Within PBE0-D3(BJ)//ωB97X-D3(BJ), the gas-phase dissociative electron attachment e⁻ + Si(SiMe3)F2 → SiF2⁻ + SiMe3 (remark: not checked against measurements) is found to have a thermochemical threshold energy at 0 K of 1.10 eV.
the gas-phase dissociative ionization e⁻ + Ni(OAc) → Ni⁺ + OAc + 2 e⁻ was studied in r2SCAN-D4//ωB97X-D3(BJ) (remark: not checked against measurements), where its thermochemical threshold energy at 0 K equals 11.98 eV.